Computed values

| crystal | method | remark | Cu_Ru–V_Ru pair migration barrier [eV] |
|---|---|---|---|
| Cu diffusion in bulk Ru | DFT (PBEsol) | the same calculation in r2SCAN missed its lab check | 2.18 |